First-principles data

The recoil ejection of I from the surface of hydrogen-terminated silicon (100)-(2×1) with singly capped dimer atoms and 1.7 × 10¹⁴ cm⁻² of iodine in place of hydrogen (topmost I, bonded to 1 surface Si atom, initial velocity along the outward normal, 1.18 nm² supercell, T = 0 K) was studied in PBEsol on r²SCAN geometries (remark: the same calculation in r2SCAN missed its lab check on differences between elements' cohesive energies), where its energy cost of removing a neutral iodine atom with all atomic positions fixed equals 3.30 eV. Within r²SCAN+rVV10 on r²SCAN geometries, the recoil ejection of Cl from the surface of initially bare Al(111), then modified (added Cl: 10.9 per nm²) (kick along the outward normal to the Cl atom, which has 1 Cl-Al bond to the surface and is outermost, 0.83 nm² cell at 0 K) (remark: the same calculation in r2SCAN missed its lab check on differences between elements' cohesive energies) is found to have an energy cost of removing a neutral chlorine atom with all atomic positions fixed of 5.06 eV. Within RPBE on r²SCAN geometries, the recoil ejection of HfCl from the surface of rearranged form of bare monoclinic HfO2(001), then modified (added HCl: 0.9 per nm²) (kick along the outward normal to the group HfCl as a whole with ligands that it shared with its neighbours, which has 5 Hf-O and 1 Cl-Hf bonds to the surface and whose Hf lies 1.97 Å below the highest atom, 1.06 nm² cell at 0 K) (remark: not checked against measurements) is found to have an energy cost of removing a neutral HfCl group with both fragment and surface held rigid of 18.53 eV.